Computed values

ruthenium monosilicide (RuSi) in Pm-3m by PBEsol + non-self-consistent spin-orbit coupling on rescaled r2SCAN geometries (remark: not checked against measurements) -> bulk Sharvin conductance per unit area in the [100] direction at 300 K 0.439 ×10¹⁵ S/m²